Computed values

Formula	Space group	System	Functional	Remark	Result
isolated neutral Sr–Ru atom pair	-	interaction energy as a fraction of the bare internuclear repulsion, lowest state identified	scalar-relativistic r2SCAN	not checked against measurements; the basis may hold a barely bound electron too tightly	screening function at an interatomic distance of 0.4 Å 0.0807
isolated slab of 6 cation layers cut parallel to the (100) plane of β-Ga2O3 (space group C2/m)	-	indices defined for lattice constants 12.2, 3.0, 5.8 Å, nothing adsorbed	r2SCAN+rVV10	not checked against measurements	average bond length in cation layer 1 from the surface (averaged over both surfaces) 1.920 angstrom; average bond length in cation layer 2 from the surface (averaged over both surfaces) 1.928 angstrom; average bond length in cation layer 3 from the surface (averaged over both surfaces) 1.931 angstrom
EI fragmentation ReO(OH) + e⁻ → [OH]⁺ + ReO + 2e⁻ (gas phase)	-	-	PBE0-D3(BJ)//ωB97X-D3(BJ)	not checked against measurements; a ground state's spin is unsure; lacks the spin-orbit correction	thermodynamic threshold (T = 0 K) 17.98 eV
Ru(0001)-(2×2) with 0.25 ML of O in hcp sites	-	adsorbed product of the step ZnEt2 → ZnEt* + Et*, adsorption density 0.99 nm⁻²	r2SCAN on r2SCAN+rVV10 geometries	the product may have lower forms	work function with the adsorbate present 4.62 eV
surface reaction MoF3_ads → MoF2_ads + F_ads on single-crystal Mo(111)	-	-	RPBE//rev-vdW-DF2	-	activation energy from the adsorbed reactant 0.10 eV
Cu2O(100) with 5.6 bridging OH per nm² (a model of copper's native oxide)	-	reaction MoCp2H2 → MoH(C5H5)2* + H* (MoCp2H2 = bis(cyclopentadienyl)dihydridomolybdenum), 1.43 nm² cell, gas at 10 Pa	transition-state theory on r2SCAN+rVV10	this method missed its lab check on sticking probabilities; a lower path may exist	activation energy for reaction out of the adsorbed state from the Arrhenius equation at 250 °C 1.58 eV; log10 of the attempt frequency for reaction from the adsorbed state in s⁻¹ at 250 °C 12.3; common logarithm of the forward reaction rate coefficient (per second, from the adsorbed state) at 250 °C -2.9; base-10 logarithm of the reverse rate coefficient in s⁻¹ at 250 °C -0.7; log10 of the forward turnover frequency in s⁻¹ at 250 °C, neglecting the reverse reaction -6.6
hydroxylated hexagonal La2O3(0001), with 10.0 OH per nm²	-	reaction O-Hf(C5H5)(NMe2)2* + H2O → O-Hf(C5H5)(NMe2)(OH)* + HNMe2 (co-reactant's ligand exchange; following O-H* + HfCp(NMe2)3 → O-Hf(C5H5)(NMe2)2* + HNMe2; the grafted Hf is bonded to one O and one OH of the surface), 1.20 nm² cell	r2SCAN+rVV10	not checked against measurements; other bonds change too	reaction energy from separated reactants to separated products -1.34 eV
amorphous InGaZnO4	-	O atom (bonded to 2 In and 2 Zn; 3.02 Å from the defect) at interstitial H (charge -1; as H on metal; nearest metals Zn at 1.6 Å, Ga at 1.8 Å, Ga at 2.7 Å, In at 3.1 Å and Ga at 3.3 Å)	LAK on r2SCAN geometries	such values missed their lab check; a learned potential made the glass; usually not the lowest form at this charge; the sign means little, as η is near 1	¹⁷O NMR quadrupolar coupling parameter C_Q -1.18 MHz
OH-terminated amorphous SiO2 (4.1 OH nm⁻²)	-	bis(cyclopentadienyl)ruthenium adsorbed on a full inhibitor layer of bis(dimethylamino)dimethylsilane (bound by SiMe2(NMe2)2 + H* → SiC4H12N* + C2H7N; 2.1 per nm²), less one molecule per cell,, A = 1.45 nm², P = 10 Pa	transition-state theory on r2SCAN+rVV10	not checked against measurements; one patch of a glass that a learned potential made; the reference layer relaxed to a lower form; the slab has a lower form; with estimated vibrations	log10 θ_mol,eq (fractional, non-reactive) at 250 °C -6.5
reaction MoCl5* + H* → MoCl4* + HCl* on Si-terminated Mo5Si3(110)	-	-	r2SCAN+rVV10//rev-vdW-DF2	the same calculation in rev-vdW-DF2 missed its lab check; only an estimate, as no saddle converged; further bonds break past the saddle	transition-state energy relative to the separately adsorbed reactants 2.43 eV
gaseous SbClBr	-	name: bromochloroantimony	r2SCAN-D4//ωB97X-D3(BJ)	not checked against measurements; a ground state's spin is unsure	adiabatic electron affinity (EA_a) 1.91 eV; anion VDE 3.38 eV
reaction WO2I2* → WO2I* + I* on tetragonal WSi2(112)	-	-	non-spin-polarized r2SCAN+rVV10//rev-vdW-DF2 in VASP	the same calculation in rev-vdW-DF2 missed its lab check; these minima needn't be the lowest	forward reaction barrier relative to the local minimum directly before the TS 0.041 eV; reverse reaction barrier, Eb,rev, from the minimum reached by downhill relaxation from the TS to the product side 0.662 eV
a free-standing (11-20) film of 6 cation layers cut from α (corundum, R-3c) Al2O3	-	indexed on a 4.8 × 4.8 × 13.0 Å cell, with 4 HF taken up on each face per 36 Å² cell	r2SCAN+rVV10	not checked against measurements	average bond length in cation layer 1 from the surface (averaged over both surfaces) 1.858 angstrom; average bond length in cation layer 2 from the surface (averaged over both surfaces) 1.898 angstrom; average bond length in cation layer 3 from the surface (averaged over both surfaces) 1.898 angstrom
MoSi2	I4/mmm	Cu migration by the vacancy mechanism, on Mo's site, paired with a vacancy of Mo	optB86b-vdW on r2SCAN geometries	not checked against measurements; an upper bound; activation energies built on it missed their lab check	activation energy for migration within the (001) plane 5.90 eV; upper limit on the migration energy for diffusion in all three dimensions 6.43 eV; peak energy of the highest impurity–vacancy exchange step, measured from the most strongly bound impurity–vacancy pair 2.41 eV
gas-phase TaO2Cl fragmenting into TaOCl and atomic oxygen	-	-	PBE0-D3(BJ)//ωB97X-D3(BJ)	not checked against measurements; a ground state's spin is unsure; lacks the spin-orbit correction	bond dissociation energy (BDE) at 0 K 6.85 eV
OH-terminated amorphous TiO2 (4.1 OH nm⁻²)	-	inhibitor layer of ethanol (bound by EtOH + OH* → C2H5O* + H2O), lateral cell area: 1.46 nm²	r2SCAN+rVV10	this method missed its lab check on layers' densities and losses; one patch of a glass that a learned potential made; sensitive to the site	saturation coverage, until sites run out or further molecules gain over 0.6 eV less than the first 4.1 molecules per nm²
antipolar o-ZrO2 (Pbca) with 6.25% Gd cation substitution compensated by 1.56% vacancies on the O sublattice	-	εxx = εyy = +1% referred to the polar phase's (001) plane, this phase's own lowest-energy orientation, one SQS realization, Zr30Gd2O63	DFT-LDA	not checked against measurements	total energy relative to the ferroelectric orthorhombic (Pca2_1) film -12.2 meV per formula unit
bare (001) face of TiSi2 in the C54 structure (Strukturbericht notation)	-	MoCl5 adsorbed on a full inhibitor layer of (dimethylamino)trimethylsilane (bound by SiMe3(NMe2) → SiC3H9* + C2H6N*; 1.3 per nm²), less one molecule per cell,, lateral cell area: 1.57 nm²	r2SCAN+rVV10	not checked against measurements; the inhibitors move aside, over an unknown barrier; the slab has a lower form	E_ads of the molecule (negative = bound) -7.63 eV
silicon (100) surface (2×1) whose dimers each carry one hydrogen atom and one OH group, with all the groups on the same side of the row	-	C atom (in C4H8O; bonded to H, O and C, and to Si of the surface) of reacted butanal (inserted into a surface Si-Si bond), adsorption density 0.85 nm⁻²	r2SCAN on r2SCAN+rVV10 geometries	other products may be lower	Bader charge on C in the ground state -0.15 e; net Bader charge of the core-ionized carbon atom, core-hole charge included -0.80 e; Bader electrons gained by the adsorbate upon core-hole creation (overestimates the charge transfer) 0.35
wurtzite GaN	P63mc	interstitial Fe, charge +2, spin 2, about Cs symmetry, nucleus: Ga with 4 N at 1.84 to 2.20 Å and 1 Fe at 2.31 Å, 2.31 Å from the atom with the most spin	PBEsol on HSE06 geometries	the isotropic part lacks core polarization	⁶⁹Ga isotropic hyperfine coupling -31.2 MHz; ⁶⁹Ga anisotropic hyperfine parameter b (A∥ = a + 2b) 0.22 MHz
unsupported 6-cation-layer ZrO2 (010) slab cleaved from the monoclinic P21/c phase	-	adsorbate-free (2 × 1) surface unit cell	HSE06 on r2SCAN+rVV10 geometries	not checked against measurements; the k-mesh can miss a band edge	ionisation potential averaged over the two faces 8.93 eV; electron affinity χ (two-surface average) 3.80 eV; theoretical energy band gap (counting any surface states) 5.13 eV
a free-standing (-111) film of 5 cation layers cut from monoclinic (P21/c) Hf0.5Zr0.5O2	-	Hf and Zr in alternate planes, with 3 H2O taken up on each face per 44 Å² cell	one-shot HSE06 on r2SCAN+rVV10 orbitals and geometries	not checked against measurements; sensitive to the arrangement of H; the k-mesh can miss a band edge	mean electron affinity χ of the two faces, referenced to the bulk conduction band minimum 1.43 eV
gas-phase reaction SnH3(NMe2) → SnH2(NMe2) + H	-	-	PBE0-D3(BJ)	-	bond dissociation enthalpy at 298 K 280.3 kJ/mol; ΔS of reaction at T = 298 K and p = 1 bar 116 J/(mol K)
initially bare Al(111), after adsorbing 1.2 I per nm²	-	0.83 nm² cell	r2SCAN+rVV10	-	mean atoms-in-molecules (AIM) charge by Bader partitioning for added I with Al coordination number 2 -0.69 e; ⟨d(I–Al)⟩ for added I bonded to 2 Al 2.901 angstrom
crystalline Si3Ge (P-4m2) with 7.5×10²⁰ cm⁻³ of Bi impurities at 6.25% Ge-site occupancy	-	ordered alloy, neutral dopants in a periodic supercell, undoped r2SCAN lattice parameters, without SOC	LAK on r2SCAN geometries	not checked against measurements; the sampled k-points may miss some valleys	EF − E_CBM 0.495 eV
amorphous In-Ga-Zn oxide (In:Ga:Zn = 4:1:1)	-	In atom (bonded to 5 O; 3.32 Å from the defect) at interstitial H (charge +1; as a hydroxyl; nearest metals In at 2.7 Å, Ga at 2.7 Å, In at 2.7 Å, In at 2.8 Å and In at 2.9 Å)	HSE06 on r2SCAN geometries	such values missed their lab check, which had only other elements; a learned potential made the glass	nuclear quadrupole interaction constant C_Q(¹¹⁵In) -349 MHz
CH3C(C)O_ads → CH3CC_ads + O_ads on aluminum-terminated RuAl(100)	-	-	r2SCAN+rVV10//rev-vdW-DF2	not checked against measurements	energy change of the surface reaction, each species adsorbed on its own 0.55 eV
chlorine substituting for oxygen in amorphous indium gallium oxide with In:Ga = 1:2	-	at an O site originally bonded to Ga at 1.79 Å, Ga at 1.83 Å	hybrid DFT (HSE06)	a learned potential made the glass; not checked against measurements; one site in one model	O vacancy filling energy relative to ½Cl2 (q = 0 empty, q = +1 filled, EF at the CBM, negative if exothermic) -0.11 eV; O vacancy filling energy relative to ½Cl2 (q = +2 empty, q = +1 filled, EF at the CBM, negative if exothermic) -2.55 eV
heavily doped InGaZnO4 (R3m) in which 3.1×10²¹ hafnium atoms per cm³ replace 25% of the gallium atoms	-	non-SOC calculation, crystal with distinct Ga and Zn layers, ordered array of charge-neutral dopants, undoped lattice constants from r2SCAN	DFT (r2SCAN)	not checked against measurements	band velocity at the Fermi surface normalized to the undoped band's (corrected for the dopant array's band folding) 1.03; spectral weight of the unfolded band at the Fermi surface 93 %; fraction of the band's weight on hafnium at the Fermi surface 1.9 %; projected weight of the undoped band on the atom to be replaced, at the Fermi surface 4.3 %
gas-phase reaction e + B(O)H → BH + O⁺ + 2e	-	-	CCSD(T)//ωB97X-D3(BJ)	not checked against measurements	thermodynamic threshold (T = 0 K) 22.94 eV
carbon	Fd-3m, cubic	N_i defect	DD-RSH-CAM	a lower state may be missing; this method missed its lab check	highest thermodynamically stable charge state 1 e; lower limit of the stable charge states -1 e
Ta(CH3O)3(NH)* → Ta(CH3O)3* + NH* on the N-terminated ε-TaN(10-11) surface	-	-	rev-vdW-DF2	the saddle has no imaginary mode on a rigid slab	Ta-N bond length in the transition state (breaking bond) 3.21 angstrom; q_Bader(ads) at the TS -0.77 e; ZPE correction to the forward barrier -0.03 eV